SrNi3B (Imma)
functional: r²SCAN
Ni 3d electron count per atom (filled states): 8.9
nickel 3d band centre (filled states only, Fermi level at zero): -1.78 eV
B 2p electron count per atom (filled states): 2.8
boron 2p band centre (filled states only, Fermi level at zero): -3.85 eV

Rb3CaNp2O9 (P3m1)
functional: r2SCAN+U
Rb 4p electron count per atom (filled states): 5.9
band center ε_4p − E_VBM of occupied Rb states: -8.74 eV
Np 6d electron count per atom (filled states): 1.7
band center ε_6d − E_VBM of occupied Np states: -2.98 eV
Np 5f electron count per atom (filled states): 3.5
band center ε_5f − E_VBM of occupied Np states: -1.71 eV

Fe2Co4Ge2C (I4/mmm)
functional: r²SCAN
Ge 4p electron count per atom (filled states): 3.1
germanium 4p band centre (filled states only, Fermi level at zero): -4.87 eV
C 2p electron count per atom (filled states): 3.5
carbon 2p band centre (filled states only, Fermi level at zero): -5.89 eV

La6Sn2Si (Amm2)
functional: r²SCAN
La 5d electron count per atom (filled states): 2.2
lanthanum 5d band centre (filled states only, Fermi level at zero): -1.34 eV
La 4f electron count per atom (filled states): 0.1
lanthanum 4f band centre (filled states only, Fermi level at zero): -0.99 eV
Sn 5s electron count per atom (filled states): 1.3
tin 5s band centre (filled states only, Fermi level at zero): -6.90 eV

CsCl-type SrTe (Pm-3m)
functional: r2SCAN+rVV10
Te 5s electron count per atom (filled states): 1.9
band center ε_5s − E_VBM of occupied Te states: -10.65 eV
Te 5p electron count per atom (filled states): 5.4
band center ε_5p − E_VBM of occupied Te states: -2.26 eV

Hg3SnH4 (P-1)
functional: r²SCAN
Hg 5d electron count per atom (filled states): 10
mercury 5d band centre (filled states only, Fermi level at zero): -7.20 eV
Sn 5s electron count per atom (filled states): 1.8
tin 5s band centre (filled states only, Fermi level at zero): -7.04 eV
Sn 5p electron count per atom (filled states): 2.9
tin 5p band centre (filled states only, Fermi level at zero): -3.03 eV

Ca4BiSbN (I4mm)
functional: r2SCAN+rVV10
Sb 5p electron count per atom (filled states): 4.8
antimony 5p band centre (filled states only, Fermi level at zero): -1.03 eV
N 2p electron count per atom (filled states): 4.8
nitrogen 2p band centre (filled states only, Fermi level at zero): -1.22 eV

Ba4InN (Cmcm)
functional: r2SCAN+rVV10
Ba 5p electron count per atom (filled states): 6.0
barium 5p band centre (filled states only, Fermi level at zero): -13.94 eV
In 5s electron count per atom (filled states): 1.7
indium 5s band centre (filled states only, Fermi level at zero): -4.67 eV
In 5p electron count per atom (filled states): 3.3
indium 5p band centre (filled states only, Fermi level at zero): -0.56 eV

C9H9Br3 (P-1)
functional: r2SCAN+rVV10
C 2p electron count per atom (filled states): 3.1
H 1s electron count per atom (filled states): 0.7
band center ε_1s − E_VBM of occupied H states: -4.97 eV
Br 4p electron count per atom (filled states): 5.1
band center ε_4p − E_VBM of occupied Br states: -2.39 eV

Ti2Rh3Ga (P-3m1)
functional: r²SCAN
Ti 3d electron count per atom (filled states): 2.7
titanium 3d band centre (filled states only, Fermi level at zero): -2.91 eV
Rh 4d electron count per atom (filled states): 8.3
rhodium 4d band centre (filled states only, Fermi level at zero): -3.52 eV
Ga 4s electron count per atom (filled states): 1.2
gallium 4s band centre (filled states only, Fermi level at zero): -7.94 eV

V2Al5Ge5 (Cmcm)
functional: r²SCAN
Ge 4p electron count per atom (filled states): 3.0
germanium 4p band centre (filled states only, Fermi level at zero): -3.71 eV

RhAs2 (P21/c)
functional: r²SCAN
Rh 4d electron count per atom (filled states): 8.2
band center ε_4d − E_VBM of occupied Rh states: -3.19 eV
As 4s electron count per atom (filled states): 1.7
band center ε_4s − E_VBM of occupied As states: -11.17 eV
As 4p electron count per atom (filled states): 3.3
band center ε_4p − E_VBM of occupied As states: -3.59 eV

Rb2WClF6 (P1)
functional: r2SCAN+U
F 2p electron count per atom (filled states): 5.5
band center ε_2p − E_VBM of occupied F states: -5.02 eV

Sc6InBi (P4/mmm)
functional: r²SCAN
Sc 3d electron count per atom (filled states): 1.9
scandium 3d band centre (filled states only, Fermi level at zero): -1.20 eV
In 5s electron count per atom (filled states): 1.2
indium 5s band centre (filled states only, Fermi level at zero): -5.93 eV
In 5p electron count per atom (filled states): 3.0
indium 5p band centre (filled states only, Fermi level at zero): -1.91 eV

Rb2AgGaF6 (Fm-3m)
functional: r²SCAN
Rb 4p electron count per atom (filled states): 6.0
band center ε_4p − E_VBM of occupied Rb states: -9.22 eV
Ag 4d electron count per atom (filled states): 10
band center ε_4d − E_VBM of occupied Ag states: -0.83 eV
Ga 4s electron count per atom (filled states): 0.4
band center ε_4s − E_VBM of occupied Ga states: -7.10 eV

P11H3 (Cm)
functional: r2SCAN+rVV10
P 3p electron count per atom (filled states): 3.3
band center ε_3p − E_VBM of occupied P states: -4.08 eV
H 1s electron count per atom (filled states): 0.8
band center ε_1s − E_VBM of occupied H states: -5.99 eV

CeCr2Al20 (Fd-3m)
functional: r²SCAN
Ce 5d electron count per atom (filled states): 2.9
cerium 5d band centre (filled states only, Fermi level at zero): -3.08 eV
Ce 4f electron count per atom (filled states): 1.2
cerium 4f band centre (filled states only, Fermi level at zero): -0.51 eV
Cr 3d electron count per atom (filled states): 5.6
chromium 3d band centre (filled states only, Fermi level at zero): -2.24 eV

Y3IrSn (Cmcm)
functional: r²SCAN
Sn 5p electron count per atom (filled states): 3.2
tin 5p band centre (filled states only, Fermi level at zero): -2.07 eV

TiVAl (P6_3/mmc)
functional: r²SCAN
Ti 3d electron count per atom (filled states): 2.9
titanium 3d band centre (filled states only, Fermi level at zero): -1.53 eV
V 3d electron count per atom (filled states): 4.0
vanadium 3d band centre (filled states only, Fermi level at zero): -1.66 eV
Al 3p electron count per atom (filled states): 2.5
aluminum 3p band centre (filled states only, Fermi level at zero): -2.68 eV

CrSnF4 (C2/c)
functional: r2SCAN+U
F 2p electron count per atom (filled states): 5.6
band center ε_2p − E_VBM of occupied F states: -6.13 eV

ZrTiAu4 (P4/mmm)
functional: r²SCAN
Zr 4d electron count per atom (filled states): 3.2
zirconium 4d band centre (filled states only, Fermi level at zero): -3.04 eV
Ti 3d electron count per atom (filled states): 2.9
titanium 3d band centre (filled states only, Fermi level at zero): -2.07 eV
Au 5d electron count per atom (filled states): 9.6
gold 5d band centre (filled states only, Fermi level at zero): -5.35 eV

La2AuC2 (C2/c)
functional: r²SCAN
C 2p electron count per atom (filled states): 3.0
carbon 2p band centre (filled states only, Fermi level at zero): -4.22 eV

Ba6Pd3Ag (P2_1/m)
functional: r²SCAN
Ba 5p electron count per atom (filled states): 6.0
barium 5p band centre (filled states only, Fermi level at zero): -14.29 eV
Pd 4d electron count per atom (filled states): 9.7
palladium 4d band centre (filled states only, Fermi level at zero): -2.87 eV
Ag 4d electron count per atom (filled states): 9.9
silver 4d band centre (filled states only, Fermi level at zero): -4.86 eV

Ni4Pd2Pt (Cmmm)
functional: r²SCAN
Ni 3d electron count per atom (filled states): 8.8
nickel 3d band centre (filled states only, Fermi level at zero): -2.11 eV
Pd 4d electron count per atom (filled states): 9.3
palladium 4d band centre (filled states only, Fermi level at zero): -2.83 eV
Pt 5d electron count per atom (filled states): 9.0
platinum 5d band centre (filled states only, Fermi level at zero): -3.67 eV